DFT results

## otherwise clean Si(001)-2×1, band of the Si-Cl stretch of Cl bonded to Si (mixed with the motion of the slab's own bonds; one mode per cell) at the reacting site before the step Cl* + H* → HCl(g) (at neighbouring atoms of two dimers in one row (Si-Cl and Sn-H)), 2.4 nm² cell
r2SCAN+rVV10 results
harmonic wavenumber: 533 cm-1
harmonic wavenumber with D in place of H: 533 cm-1